ordered In0.25Al0.75As (space group P-43m), Gd on the Al site (Gd_Al), an ordered alloy, in the growth that favours it most, with chemical potentials relative to the elements of -2.83 eV for Gd and -0.47 eV for Al by r2SCAN with HSE06 band edges (remark: the defect may not keep this charge in a larger cell; the guest's 4f shell is frozen; not checked against measurements) => formation energy with Fermi level at valence band top (charge +1) 2.38 eV, formation energy with Fermi level at valence band top (charge -1) 4.46 eV, formation energy with Fermi level at valence band top (charge -2) 7.19 eV
Ni substituting for W at the (114)[1-10] symmetric tilt grain boundary in C11b WSi2, substituting for W 1.1 Å from the boundary plane, one solute atom per 0.82 nm² by r²SCAN (remark: not checked against measurements) => segregation energy from a substitutional site in bulk WSi2 (negative if bound) -1.96 eV
interstitial H near the interfaces of Hf0.5Zr0.5O2 on an interfacial SiO2 layer on Si(001), 3.1 Å into the amorphous Hf0.5Zr0.5O2 from interface 2, the first interface of SiO2 with Hf0.5Zr0.5O2, bonded to 1 O at charge +1, bonded to 2 Hf + 1 Zr at charge -1, Fermi level at the VBM of Si, against H2 molecules by r²SCAN (remark: one site in one model; the H stays a proton, with its electrons on the stack's own atoms; not checked against measurements) => formation energy (charge 0) 0.86 eV
fluorinated (-111) surface of monoclinic HfO2 with 18.3 F atoms per nm², reaction Hf* + 4 F* + SiCl4(g) → Hf vacancy + HfF3Cl(g) + SiFCl3(g) at a top Hf atom (originally bonded to 6 F; already out on the surface, 6.3 Å from its lattice site), in a rebuilt form of the surface, 1.31 nm² cell by rev-vdW-DF2//r2SCAN+rVV10 (remark: r2SCAN+rVV10 missed its lab check on which materials etch; the surface has many rebuilt forms, and lower ones may exist; the surface is metastable, as it has a lower form) => overall reaction energy per atom removed 1.74 eV
polar Pca2₁ phase of HfO2 with 6.25 cat.% Sc and 3.12 cat.% Mo, stress-free, one quasi-random Hf29Sc2MoO64 cell by r2SCAN+rVV10 (remark: not checked against measurements) => Hill bulk modulus 215 GPa, Hill shear modulus 116 GPa
isolated slab with 6 metal-atom layers built from bulk P42/nmc ZrO2 in the (101) orientation, indexed on a 3.6 × 3.6 × 5.2 Å cell, 1×2 cell, bare, doped with 2 La for Zr and 1 O vacancy per 91 Å² cell, dopants in the outermost cation layer by r2SCAN+rVV10 (remark: not checked against measurements; the k-mesh can miss a band edge) => ionisation energy (face near the dopants) 6.66 eV, ionisation energy (far face) 7.33 eV, electron affinity (face near the dopants) 2.15 eV, electron affinity (far face) 2.82 eV, calculated band gap (counting any surface states) 4.51 eV
β-Si3N4(0001) with 6.0 NH2 and 6.0 NH per nm², N atom (in C4H13N2Si; bonded to 2 H and Si) of the adsorbed product of the step N-SiH2(NEt2)* + NH2 → N-SiH(NH2)(NEt2)* + H (earlier: SiH2(NEt2)2 binds at N-H and loses NEt2 as HNEt2), coverage 0.67 per nm² by HSE06 ΔSCF on r2SCAN+rVV10 geometries (remark: its lab check passed, but had no case like this; the product may have lower forms) => core-level N 1s binding energy (from the vacuum level of the adsorbate-free surface, calibrated to one measured line) 402.72 eV, core-level N 1s binding-energy shift (relative to the substrate's own line) 2.28 eV
substitutional Sb on the Ir site in amorphous Ir45Ta55, mean over sites by r²SCAN (remark: not checked against measurements; a learned potential made the glass; only 2 sites gave a value) => substitution energy (against bulk Sb and bulk Ir) 1.73 eV
LaCl3 (10-10) surface, reaction LaBr* + Cl* + HBr(g) → LaBr2* + HCl(g) at a top La atom (originally bonded to 8 Cl), 1.96 nm² cell by HSE06-D3(BJ)//r2SCAN+rVV10 (remark: not checked against measurements) => reaction energy of the ligand's uptake -0.14 eV
Ir(CH2CHCHCH2)Cp adsorbed on Ir(211) precovered with 1.6 (Cp) per nm², 1.82 nm² cell by rev-vdW-DF2 => shortest bond from adsorbate Ir to surface Ir 2.64 Å, shortest bond from adsorbate C to surface Ir 2.11 Å, longest C-C bond length within the adsorbate 1.49 Å, longest Ir-C bond length within the adsorbate 2.31 Å
gaseous VCl3(NiPr2), name: trichloro(diisopropylamido)vanadium by ωB97M-V//ωB97X-D3(BJ) => V 3d share of the extra electron's orbital in the relaxed anion 57 %, N 2p share of the extra electron's orbital in the relaxed anion 22 %, Cl 3p share of the extra electron's orbital in the relaxed anion 14 %, root-mean-square radius of the extra electron's orbital in the relaxed anion 1.6 Å
adsorbate-free Pd(111), O atom (in C5O5W; bonded to C; O-C 1.14 Å) of reacted W(CO)6 (split into C5O5W (on Pd) and CO (on Pd)), coverage 0.95 per nm² by r2SCAN on r2SCAN+rVV10 geometries (remark: other products may be lower; a charge-transfer final state, so the main line may lie higher) => Bader charge of O (with the core hole, counting its charge) -0.70 e, adsorbate's gain of Bader electrons with the core hole (which overstates the charge transfer) 0.93
reaction Ni(iPr-dad)2(g) + 1/2 Si2Cl6(g) + 3/2 H2(g) → NiSi(s) + 2 CH3C(CH2)NH2(g) + 2 CH2CNH(g) + 3 C2H4(g) + 3 HCl(g), iPr-dad: 1,4-diisopropyl-1,4-diazabutadiene by ωB97M(2) with measured sublimation enthalpies and rev-vdW-DF2's formation energy of the solid (remark: the same calculation in ωB97M-V missed its lab check) => reaction enthalpy at 298 K 7.09 eV
dissociation of H from adsorbed SiH2OC(CH3)(CHC(CH3)(O)), leaving SiHOC(CH3)(CHC(CH3)(O))* with H* also adsorbed, at Rh(100) by harmonic transition-state theory on r2SCAN+rVV10//rev-vdW-DF2 (remark: the same calculation in rev-vdW-DF2 missed its lab check on barriers) => log10 of the forward rate constant in s⁻¹ (200 °C) 11.2, log10 of the forward rate constant in s⁻¹ (300 °C) 11.6, log10 of the forward rate constant in s⁻¹ (400 °C) 11.8, log10 of the backward rate constant in s⁻¹ (300 °C, per site at unit coverages) 0.7
vitreous Zn2SiO4, reaction Si-O + H2 → Si-H + H-O of one molecule with one Si-O bond, at one 1.61 Å bond picked as typical, with the attacked Si bonded to 4 O, and the leaving O to 1 Si and 2 Zn at angles of 118° and 148° to the bond by rev-vdW-DF2 on r2SCAN+rVV10 geometries (remark: the same calculation in r2SCAN+rVV10 missed its lab check on reaction energies; a learned potential made the glass; the search is unsure in glasses with a metal; reducing the cations instead may be far more favourable; the attacked bond doesn't fully break) => reaction energy (from the free gas and the empty glass, negative if favourable) 1.23 eV
tetragonal rutile tin dioxide, pair made of N on the O site and N on the O site (N_O–N_O), charge +1, spin 1/2, about C1 symmetry, nucleus: N with 1 N at 1.42 Å and 3 Sn at 2.14 to 2.23 Å, part of the defect, 1.42 Å from the atom with the most spin by HSE (remark: this charge is never the stable one) => isotropic ¹⁴N hyperfine coupling a 1.36 MHz, axial ¹⁴N hyperfine coupling b (A∥ = a + 2b) 9.67 MHz, net spin on the atom (in its Voronoi cell) 0.179 electrons, net s spin on the atom (in its PAW sphere) 0.002 electrons, net p spin on the atom (in its PAW sphere) 0.104 electrons